First-principles data

Task: estimate the TASK result for an As dangling bond (backed by two Ga and one In) with added Cl near the interface of Al2O3 on In0.5Ga0.5As(110) (1.0 Å into the In0.5Ga0.5As from interface 2, the lower (110) face of In0.5Ga0.5As against Al2O3) (remark: one site in one model; a metastable level in HSE06; a lower structure may be missing; the passivant doesn't stay bonded at the defect; the defect moves or rebonds away from this site; the same calculation in HSE06 missed its lab check).
Answer: transition level above valence band of In0.5Ga0.5As (-1/-2) 0.81 eV